First-principles data

r2SCAN+rVV10 predicts that a surface Hf atom (bonded to 6 O, and to N of the adsorbate; 3.1 Å below the adsorbate-free surface's top heavy atom) beside the adsorbed product of the step O-H* + O-Hf(C5H5)(NMe2)2* → (O)2Hf(C5H5)(NMe2)* + HNMe2 (earlier: HfCp(NMe2)3 binds at O-H and loses NMe2 as HNMe2) on amorphous HfO2 with 6.7 OH groups/nm² (coverage 0.84 × 10¹⁴ cm⁻²) (remark: one small patch, and a learned potential made the glass; the product may have lower forms) has a shortest Hf–O bond length of 2.07 Å, a longest Hf–O bond of 2.33 Å and a distance from surface Hf to the bonded N atom of the adsorbate of 2.29 Å.